[r²SCAN] SrSi8As3 in C2/m: E_f = -0.2 eV per atom